| Formula | Symmetry | Case | Functional | Remark | Result | lab value |
|---|---|---|---|---|---|---|
| Mg2SeIBr | C2/m | - | PBEsol+D3(BJ) | - | alloy formation enthalpy from the P-3m1 parent compounds Mg2SeI2 and Mg2SeBr2 0.607 meV atom⁻¹ | - |
| Pt2AgB | P21/m | - | PET-OMat-S (machine-learned potential) | - | formation energy per atom -0.19 eV/atom | - |
| Ga4N3As | Pm | neutral antisite Ga on the As sublattice, 32-atom simulation cell | DFT-LDA | - | calculated E_LUMO − E_HOMO 0.195 eV | - |
| In2GaP3 | R3 | Si on the In site (site 2 of 2), sublattice concentration 1/16 | SevenNet-0 (machine-learned potential) | - | substitution energy -0.05 eV | - |
| WSO2 | P4/mmm | - | PET-OMAD-S (machine-learned potential) | - | mean atomic volume 16.9 Å3/atom | - |
| Mn3Rh2Se8 | C2/m | Fe on the Mn site (site 1 of 2), sublattice concentration 1/6 | PET-OMat-S (machine-learned potential) | not the ground state | substitution energy 0.91 eV | - |
| Pd5CuSe8 | I-4m2 | neutral vacancy on the Pd sublattice (6-fold site), 28-atom simulation cell | BEEF-vdW | - | DOS within ~0.4 eV of E_F 0.571 states/eV per atom | - |
| V6Cr5Al | Immm | Fe on the vanadium site (next to 2 Al, 6 Cr and 6 V), 16.7% Fe-doped | r2SCAN meta-GGA | - | DOS within ~0.4 eV of E_F 0.780 states/eV per atom | - |
| A15 Nb3Ge | - | Fe on the Ge site, sublattice concentration 1/8 | DFT-LDA | doubtful: it includes the strain energy of another functional's geometry | substitution energy 1.04 eV | - |
| Ba2ZrTiO6 | Fm-3m | neutral interstitial Li atom, 40-atom host supercell, chemical potentials taken from the elemental phases | DFT (PBEsol) | - | ΔE_f 1.01 eV | - |
| AlZrTaO6 | P42nm | (100) facet, 9.3 Å thick | MACE-MPA-0 (machine-learned potential) | - | surface energy per unit area 0.98 J m-2 | - |
| Nb2W | I4/mmm | (001) facet, 4.9 Å thick | HSE03 | - | E_vac − E_F 3.45 eV | - |
| ZrNi3Ge2 | P63/mmc | neutral vacancy on the Zr sublattice, 36-atom simulation cell | r²SCAN+rVV10 | - | DOS within ~0.4 eV of E_F 0.583 states/eV per atom | - |
| Al2O3 | C2/c | - | HSE06 hybrid DFT | - | calculated band gap 6.54 eV | Al2O3 (phase not stated): band gap 9.0 eV |
| TiVO4 | C2/m | (001) surface, 6.2 Å film | HSE06 hybrid DFT | - | ionisation energy 7.64 eV | - |
| SnO | P212121 | (010) facet, 13.6 Å thick | r²SCAN+D3(BJ)-ATM | - | ionisation energy 5.00 eV | SnO (P4/nmm): ionisation energy 4.65 eV (film, p-type, measured in air, photoelectron spectroscopy in air) |